Crystal; Space group; Case; Method; Remark; Result
cubic AlCuIrZr; #216; neutral Ir vacancy defect, 32-atom cell, chemical potentials of the pure elements; DFT-r2SCAN; -; ΔEf 2.46 eV
monoclinic As₃PS₂Sc₆; #12; neutral S antisite on the As site (site 1 of 2), 36-atom supercell; DFT-PBEsol; -; electronic DOS in a window of about ±0.4 eV centered on the Fermi energy 0.322 states/eV per atom
SrSeO4; P21/c; Sc substituting for Sr, 1 in 4; PBEsol+SOC; -; "total spin moment ms of the cell 1 μ_B; maximum spin magnetic moment on a single atom 0.282 μ_B; highest atom-resolved orbital moment mL in absolute value 0.001 μ_B"
cubic AgAlLaY; #216; -; PET-OMAD-S (machine-learned potential); without LO-TO splitting; top zone-centre optical mode 209 cm⁻¹
rhombohedral CdHg₃Te₇Zn₃; #160; neutral Zn antisite on the Hg site (site 2 of 3), 42-atom supercell; HISS; -; "calculated max. energy gap near EF 1.156 eV; calculated HOMO-LUMO gap 1.156 eV"
Fe5O8; C2/m; (100) surface, 14.3 Å film; DFT-PBEsol; -; net magnetization 1.07 μ_B/atom
orthorhombic Cd₂OSe; #36; (100) surface plane, film 9.3 angstroms in thickness; BEEF-vdW; -; electron affinity 4.95 eV
Mo₂Nb₂S₁₀W; -; Re dopant on a Mo site (site 2 of 2) in a sheet, 1/4 substitution; rev-vdW-DF2; -; vacuum work function 6.03 eV
Sc3In2Te6; C2/m; Bi substituting for In, 1 in 6; DFT-HSE06; doubtful: it includes the strain energy of another functional's geometry; substitutional energy 0.51 eV
Fe5Co; P4/mmm; Cu substituting for Co, 1 in 4; DFT-PBEsol; -; "electronic DOS in a window of about ±0.4 eV centered on the Fermi energy 0.865 states/eV per atom; spin polarisation in the vicinity of the Fermi level 5.18 %; total spin moment ms of the cell 52.34 μ_B; maximum spin magnetic moment on a single atom 2.543 μ_B"
orthorhombic MgO₃V; #63; (010) surface plane, film 20.3 angstroms in thickness; MS1; -; E_vac − E_VBM 5.36 eV
monoclinic CoO₂Se₂Sr₂Zn; #8; S dopant on an O site (next to 1 Zn), 1/8 substitution; r2SCAN+rVV10; -; "total spin moment ms of the cell 0.000 μ_B; maximum spin magnetic moment on a single atom 2.280 μ_B"
Ti8C3N2; C2/m; Pb substituting for Ti (next to 3 C and 1 N), 1 in 16; DFT-r2SCAN; -; electronic DOS in a window of about ±0.4 eV centered on the Fermi energy 0.514 states/eV per atom
monoclinic AsCa₂NZn; #11; -; DFT-PBEsol; -; "isotropic aggregate VS 3.159 km s⁻¹; elastic Debye temperature θD 390.3 K"
cubic HfMoZnZr; #216; -; DFT-HSE06; -; electronic DOS in a window of about ±0.4 eV centered on the Fermi energy 0.635 states/eV per atom
CoPd2; C2/m; (100) surface, 9.7 Å film; DFT-PBEsol; -; "mean nearest-neighbour distance 2.485 angstrom; geometric slab thickness excluding atomic radii 8.952 angstrom; smallest interatomic separation 2.404 angstrom"
Pd9Ni2Te; P4/mmm; neutral Pd vacancy (site 4 of 4), 24-atom cell, from the pure elements; DFT-r2SCAN; doubtful: the cells may be in different spin or electronic states, so their differences needn't come from the stated change; ΔEf 0.49 eV
orthorhombic Mg₂O₅W; #63; -; DFT-HSE06; -; "calculated max. energy gap near EF 4.003 eV; calculated HOMO-LUMO gap 4.003 eV"
SrAg3Ga; I4mm; -; MACE-MPA-0 (machine-learned potential); "doubtful: it relaxed to a cell whose proportions differ from the given one's by over 8%; without LO-TO splitting"; top zone-centre optical mode 157 cm⁻¹
triclinic BaI₄O₁₂Pd; #1; Sn dopant on an I site (site 3 of 4), 25% Sn doping; DFT-HSE06; -; "calculated HOMO-LUMO gap 1.633 eV; total spin moment ms of the cell 1 μ_B; maximum spin magnetic moment on a single atom 0.423 μ_B"
hexagonal GaPd₂Sc; #194; -; PET-OMat-S (machine-learned potential); -; bulk modulus B0 115 GPa
orthorhombic AuMgO₂; #65; -; MS0; -; electronic DOS in a window of about ±0.4 eV centered on the Fermi energy 0.238 states/eV per atom
monoclinic AlAu₃Pd; #12; neutral Pd antisite on the Au site (next to 4 Al, 8 Au and 1 Pd), 30-atom cell, chemical potentials of the pure elements; PET-OMAD-S (machine-learned potential); -; ΔEf -0.68 eV
orthorhombic NiO₂Sb; #20; neutral Ni antisite on the Sb site, 32-atom cell, chemical potentials of the pure elements; r2SCAN+rVV10; doubtful: it includes the strain energy of another functional's geometry; ΔEf 0.84 eV